We ran WC on hexagonal diamond Si (P6_3/mmc) (+1% [0001] uniaxial strain) and found that its total energy per atom referenced to zero strain is 1.226 meV/atom and its σ (uniaxial, tension positive) is 1.934 GPa.
When orthorhombic CuC2N3 (Cmcm) ((001) in-plane biaxial strain of -1%) is calculated with r2SCAN+D3(BJ), the total energy per atom referenced to zero strain is 0.275 meV/atom and the average of the two in-plane principal stresses (tension taken as positive) is -0.350 GPa.
We ran r²SCAN on trigonal Zn2SSe (P3m1) (+1% (0001) biaxial strain, out-of-plane dimension fixed) and found that its total energy per atom referenced to zero strain is 2.030 meV/atom and its average of the two in-plane principal stresses (tension taken as positive) is 1.622 GPa.
When bcc Nb ((001) in-plane biaxial strain of +1%) is calculated with EAM (force field), the total energy per atom referenced to zero strain is 2.385 meV/atom and the average of the two in-plane principal stresses (tension taken as positive) is 2.039 GPa.
When K3InBr4 (I4/mmm) (+3.6% biaxial strain in the (001) plane, other dimensions held) is calculated with r2SCAN+SOC, the total energy per atom referenced to zero strain is 11.18 meV/atom and the average of the two in-plane principal stresses (tension taken as positive) is 1.228 GPa.
We ran SevenNet-0 (machine-learned potential) on orthorhombic K2TlCl3 (Immm) ((100) in-plane biaxial strain of +0.5%) and found that its total energy per atom referenced to zero strain is 0.134 meV/atom and its average of the two in-plane principal stresses (tension taken as positive) is 0.126 GPa.
We ran MACE-MPA-0 (machine-learned potential) on ScGaN2 (R-3m) (+2.4% uniaxial strain along [11-20], other dimensions held) and found that its total energy per atom referenced to zero strain is 6.769 meV/atom and its σ (uniaxial, tension positive) is 8.323 GPa.
We ran r²SCAN on MgCN2 (P63/mmc) (+4.5% shear strain between [1-100] and [0001]) and found that its total energy per atom referenced to zero strain is 0.394 meV/atom and its shear stress is 0.315 GPa.
When tetragonal B2NP (I-42d) (-1% [100] uniaxial strain) is calculated with r²SCAN, the total energy per atom referenced to zero strain is 1.330 meV/atom and the σ (uniaxial, tension positive) is -4.696 GPa.
We ran PET-OMAD-S (machine-learned potential) on Th3P4-type Hf3N4 (-1.5% [110] uniaxial strain) and found that its total energy per atom referenced to zero strain is 2.912 meV/atom and its σ (uniaxial, tension positive) is -6.010 GPa.
We ran r²SCAN on rhombohedral Cd3Mg2Se5 (R3m) (shear strain of +3.6% between the [1-100] and [11-20] directions) and found that its total energy per atom referenced to zero strain is 2.106 meV/atom and its shear stress is 0.674 GPa.
When tetragonal In5As4Sb (I-4) (shear strain of +2.4% between the [001] and [110] directions) is calculated with PET-OMat-S (machine-learned potential), the total energy per atom referenced to zero strain is 1.786 meV/atom and the shear stress is 0.766 GPa.
When tetragonal In2GaF5 (I4mm) (-1% [110] uniaxial strain) is calculated with rVV10, the total energy per atom referenced to zero strain is 0.044 meV/atom and the σ (uniaxial, tension positive) is -0.069 GPa.
We ran vdW-DF3-opt2 on CaScCu2Pb2 (P-3m1) (+1.5% biaxial strain in the (0001) plane) (remark: doubtful) and found that its total energy per atom referenced to zero strain is 2.409 meV/atom.
We ran PET-OMat-S+D3(BJ) (machine-learned potential) on rhombohedral Ga4AlPAs4 (R3m) ((0001) in-plane biaxial strain of -2.25%) and found that its total energy per atom referenced to zero strain is 11.60 meV/atom and its average of the two in-plane principal stresses (tension taken as positive) is -3.843 GPa.
We ran r²SCAN on orthorhombic Ga2AlN3 (Imm2) (+2% (001) biaxial strain, out-of-plane dimension fixed) and found that its total energy per atom referenced to zero strain is 11.55 meV/atom and its average of the two in-plane principal stresses (tension taken as positive) is 8.242 GPa.
We ran PET-OMat-S (machine-learned potential) on trigonal Sn2Ge5Si (P3m1) (+1.5% [0001] uniaxial strain) and found that its total energy per atom referenced to zero strain is 1.926 meV/atom and its σ (uniaxial, tension positive) is 1.549 GPa.
When tetragonal Ag2TeI4 (I4/m) (+1.6% (100) biaxial strain, out-of-plane dimension fixed) is calculated with GFN1-xTB (tight binding), the total energy per atom referenced to zero strain is 1.804 meV/atom and the average of the two in-plane principal stresses (tension taken as positive) is 0.488 GPa.
We ran r²SCAN on monoclinic Cs2Cd2SSe2 (C2/m) (+2% (100) biaxial strain, out-of-plane dimension fixed) and found that its total energy per atom referenced to zero strain is 4.068 meV/atom and its average of the two in-plane principal stresses (tension taken as positive) is 0.908 GPa.
When trigonal In6As5N (P31m) (+1% (10-10) biaxial strain, out-of-plane dimension fixed) is calculated with PBEsol, the total energy per atom referenced to zero strain is 2.267 meV/atom and the average of the two in-plane principal stresses (tension taken as positive) is 1.410 GPa.
When tetragonal Bi3S3O2 (I4/mmm) (-3% [100] uniaxial strain) is calculated with r2SCAN+D3(BJ), the total energy per atom referenced to zero strain is 6.033 meV/atom and the σ (uniaxial, tension positive) is -3.140 GPa.
When orthorhombic MgCd2Te3 (Cmc2_1) (-1.5% [001] uniaxial strain) is calculated with PBEsol, the total energy per atom referenced to zero strain is 1.175 meV/atom and the σ (uniaxial, tension positive) is -0.735 GPa.
We ran HSE06 on D019 Ni3In ((11-20) in-plane biaxial strain of +4.5%) (remark: doubtful) and found that its total energy per atom referenced to zero strain is -25.63 meV/atom and its average of the two in-plane principal stresses (tension taken as positive) is 3.979 GPa.
When rhombohedral NaYIn2Br6 (R3) (shear strain of +3.6% between the [0001] and [11-20] directions) is calculated with PET-MAD-S 1.6 (machine-learned potential), the total energy per atom referenced to zero strain is 1.073 meV/atom and the shear stress is 0.264 GPa.